Calculated properties

We ran PBEsol ΔSCF on r2SCAN+rVV10 geometries on a C atom (in C9H17N2O3Zr; bonded to 3 H and N; one of 4 alike) of the adsorbed product of the step O-Zr(C5H5)(NMe2)2* + O3 → O-Zr(NMe2)2(C5H5O3)* (earlier: ZrCp(NMe2)3 binds at O-H and loses NMe2 as HNMe2) on hydroxylated α-cristobalite SiO₂(101) (single silanols, 4.9 OH/nm²) (surface coverage 0.61 nm⁻²) (remark: not checked against measurements; the product may have lower forms) and found that its C 1s XPS peak shift on the binding-energy scale, referenced to the C site bonded to 3 H and N in the gas-phase ZrCp(NMe2)3 precursor is 0.01 eV.